Task: estimate the r2SCAN+U result for CdMn2O4 in I41/a.
Answer: density 5.68 g/cm³
In the lab, CdMn2O4 (I41/amd) shows a density of 5520 kg/m³.

Task: estimate the r2SCAN+rVV10 result for AlSiTe in R-3m, No. 166.
Answer: density 3.73 g/cm³, energy above competing phases 1 meV/atom and cohesive energy 3.98 eV/atom